MACE-MPA-0 (machine-learned potential) gives gold indium gallium selenide (AuInGa4Se8) (space group F-43m, #216) a C11 of 58.89 GPa, a C12 of 65.65 GPa and a C44 of 29.28 GPa.
PET-OMat-S (machine-learned potential) predicts that GaNiO3 (space group R-3) (remark: not the ground state) has a C11 of 247.0 GPa, a C12 of 160.9 GPa, a C13 of 99.77 GPa, a C33 of 245.6 GPa and a C44 of 11.35 GPa.
PET-MAD-S 1.6 (machine-learned potential) gives PdAu2Ag2Sb (space group P-4m2) a C11 of 84.03 GPa, a C12 of 99.59 GPa, a C13 of 87.20 GPa, a C33 of 116.2 GPa and a C44 of 15.83 GPa.
DFT-PBEsol predicts that Mg4As2S (space group P-6m2, #187) (remark: doubtful: the cell is unstable against strain in DFT) has a C11 of 66.40 GPa, a C12 of 43.18 GPa, a C13 of 20.80 GPa, a C33 of 102.7 GPa and a C44 of -17.56 GPa.
PET-OMAD-S (machine-learned potential) predicts that ScBAlN3 (space group P3m1, #156) has a C11 of -55.60 GPa, a C12 of 471.5 GPa, a C13 of 106.8 GPa, a C33 of 473.1 GPa and a C44 of -659.6 GPa.
PET-OMAD-S (machine-learned potential) gives Cu2PbGeSe4 (space group I-4, #82) a C11 of 63.65 GPa, a C12 of 51.10 GPa, a C13 of 50.90 GPa, a C33 of 70.02 GPa and a C44 of -22.42 GPa.
DFT-PBE predicts that BiGaAl2Sb4 (space group P-4m2) (remark: doubtful: the cell is unstable against strain in DFT) has a C11 of 67.32 GPa, a C12 of 20.27 GPa, a C13 of 33.99 GPa, a C33 of 67.50 GPa and a C44 of -81.95 GPa.
DFT-PBE predicts that Y4As2Te3 (space group P-6m2, #187) (remark: doubtful: the cell is unstable against strain in DFT) has a C11 of 25.62 GPa, a C12 of 107.5 GPa, a C13 of 18.09 GPa, a C33 of 81.49 GPa and a C44 of 10.05 GPa.
SevenNet-l3i5 (machine-learned potential) gives Heusler MnCo2Sb a C11 of 160.4 GPa, a C12 of 168.5 GPa and a C44 of 78.62 GPa.
DFT-r2SCAN predicts that Mo (space group Fm-3m, #225) (remark: doubtful: the cell is unstable against strain in DFT) has a C11 of 88.72 GPa, a C12 of 331.9 GPa and a C44 of -35.84 GPa.
MACE-MPA-0 (machine-learned potential) predicts that the Pd-Au-Ag-In compound PdAuAgIn (space group R-3m, #166) has a C11 of 152.4 GPa, a C12 of 92.72 GPa, a C13 of 70.84 GPa, a C33 of 177.7 GPa and a C44 of 12.26 GPa.
PET-OMat-S (machine-learned potential) gives NaInB2C2 (space group P-3m1) a C11 of 441.0 GPa, a C12 of 122.9 GPa, a C13 of 21.90 GPa, a C33 of 134.8 GPa and a C44 of -47.45 GPa.